single Nb atom on suspended single-layer 1T-SnS$_{2}$ with one V_S in the top face, at the transition state for passing through by r2SCAN+rVV10 => deformation energy of the sheet 2.71 eV